Crystal; System; Method; Remark; C_Q(¹⁷O) [MHz]
InGaZnO₄ (amorphous, low density, 4.75 g/cm³); "O atom (bonded to 2 In and 1 Ga; 3.11 Å from the defect) at interstitial H (charge +1; as a hydroxyl; nearest metals Ga at 2.5 Å, Ga at 2.5 Å, Zn at 2.6 Å, In at 2.9 Å and In at 3.2 Å)"; LAK on r2SCAN geometries; "such values missed their lab check; a learned potential made the glass; the structure isn't a minimum in HSE06"; 4.47